Calculations on Ge–Si oxidation by HO2⁻(aq) in SiGe modeled as the Ge(SiH3)2F-SiH3 cluster (+3 explicit H₂O, c(etchant) = 1 mol/L, stepwise oxidation, alternative to the most favorable path found) with r²SCAN-D4/SMD//B3LYP-D4 (remark: this method missed its lab check; rough, as a constrained structure stands in for a saddle; ωB97M-V's barriers for Ge and SiGe are far above those from measured etch rates) yield a maximum Gibbs energy rise from the reactants or any minimum to a later transition state at 25 °C of 26.3 kJ/mol.